With harmonic transition-state theory on optB88-vdW//rev-vdW-DF2, we obtain for the reaction of adsorbed Rh(CH$_2$CHCH$_2$) with adsorbed O to give adsorbed Rh and adsorbed CH$_2$CH(CH$_2$)O on the (211) surface of rhodium (remark: the same calculation in rev-vdW-DF2 missed its lab check on barriers) a lg(k$_f$/s⁻¹) at 200 °C, site-normalised, unit coverages of -7.7, a lg(k$_f$/s⁻¹) at 300 °C, site-normalised, unit coverages of -4.2, a lg(k$_f$/s⁻¹) at 400 °C, site-normalised, unit coverages of -1.8 and a log10 of the backward rate constant in site⁻¹ s⁻¹ at 300 °C and unit coverages of 8.4. Calculations on perovskite SrTiO$_3$ containing 1 Sr vacancy and 2 interstitial H per 8 formula units (most stable configuration found, stress-free, Pm symmetry, pseudocubic setting (a ≤ b ≤ c)) with LDA (remark: the same calculation in r2SCAN+rVV10 missed its lab check; the cell is polar, so this may be a frozen ferroelectric's response; omits the quantum motion that keeps real SrTiO3 non-polar) yield a soft-mode frequency along the a axis of 52 cm-1, a b-axis soft-mode frequency of 62 cm-1, a frequency of the soft mode polarized along c of 96 cm-1, a soft-mode fraction of the ionic dielectric constant along a of 0.15, a soft-mode fraction of the ionic dielectric tensor component ε$_{ion}$,bb of 0.10 and a soft-mode fraction of the ionic dielectric constant along c of 0.14. With optB88-vdW//r2SCAN+rVV10, we obtain for the reaction Ru(C6H6)(chd) → Ru(C6H6)* + chd (with further changes of bonds; Ru(C6H6)(chd) = (benzene)(1,3-cyclohexadiene)ruthenium) on amorphous Al$_2$O$_3$ surface with an OH density of 7.2 nm⁻² (surface cell area 1.11 nm²) (remark: r2SCAN+rVV10 missed its lab check on barriers; a lower path may exist; crowded by its periodic images; one patch of a glass that a learned potential made; other bonds change too; the slab has a lower form) a saddle-point energy relative to the isolated reactants of 0.88 eV. With HSE06 on r2SCAN geometries, we obtain for a Ga atom (bonded to 4 O; 3.24 Å from the defect) at interstitial H (charge +1; as a hydroxyl; nearest metals Zn at 2.4 Å, In at 2.6 Å, In at 2.9 Å, In at 3.1 Å and Ga at 3.2 Å) in InGaZnO$_4$ in a low-density amorphous state at 5.24 g/cm³ (remark: such values missed their lab check; a learned potential made the glass) a gallium-71 quadrupolar coupling C_Q of -26.6 MHz. Calculations on O elimination from cyclo[CH(O)CH$_2$CH$_2$CHCHCH]* on W(110) to give chd* + O* (chd: 1,3-cyclohexadiene) with harmonic transition-state theory on rev-vdW-DF2 (remark: this method missed its lab check on barriers) yield a log10 k$_{fwd}$ (s⁻¹) at 200 °C of 10.7, a log10 k$_{fwd}$ (s⁻¹) at 300 °C of 11.2, a log10 k$_{fwd}$ (s⁻¹) at 400 °C of 11.5 and a log10 of the backward rate constant in site⁻¹ s⁻¹ at 300 °C and unit coverages of -2.2. With r2SCAN+rVV10, we obtain for a gain peak (mostly the rock of CH3 bonded to N; the lower in wavenumber of 2 such) in the infrared difference spectrum (after less before, reacting groups only, field normal to the surface, 20 cm-1 line width) of the step Si-H* + Hf(NEtMe)4 → Si-NEtMe* + HfH(NEtMe)3 on Si(100)-(2×1), with one H on each dimer atom (1.2 nm² cell) (remark: not checked against measurements; this method's intensities are noisy on Si and Ge, and weak ones by twofold or more; the product may have lower forms) an increase in I$_{IR}$ per cell, reported as one line of the same peak amplitude of 1.1 km/mol. Calculations on a neutral P atom interacting with a neutral Pb atom in vacuum (pair energy minus the sum of the isolated-atom energies, lowest state found) with scalar-relativistic PBE0 (remark: not checked against measurements; lacks spin-orbit coupling, which matters here) yield an interaction energy at a separation of 1 Å of 146.2 eV, an interaction energy at a separation of 1.1 Å of 94.63 eV, an interaction energy at a separation of 1.2 Å of 62.08 eV, an interaction energy at a separation of 1.3 Å of 40.74 eV, an interaction energy at a separation of 1.4 Å of 26.35 eV and an interaction energy at a separation of 1.5 Å of 16.49 eV. With rev-vdW-DF2//r2SCAN+rVV10, we obtain for the reaction N-H* + SiMe2(nBu)(NMe2) → N-SiMe2(nBu)* + HNMe2 (SiMe2(nBu)(NMe2) = butyl(dimethylamino)dimethylsilane) on amorphous Si3N4 with 4.3 NH2 and 4.3 NH per nm² (2.33 nm² cell) (remark: not checked against measurements; its edge-sharing tetrahedra may be unusually reactive; one patch of a glass that a learned potential made; the slab has a lower form) a reaction energy to the adsorbed products, relative to the separated reactants of -0.94 eV, a reaction energy including product desorption, relative to the separated reactants of -0.54 eV and a ΔE$_{des}$ (gaseous product) of 0.40 eV.